| Crystal | Space group | Method | Result |
|---|---|---|---|
| hexagonal InCu | P6/mmm | r2SCAN meta-GGA | enthalpy of formation -0.1 eV/atom |
| orthorhombic Pb$_3$ZrHf$_2$ | Cmmm | HISS | average volume per atom 23 Å^3/atom |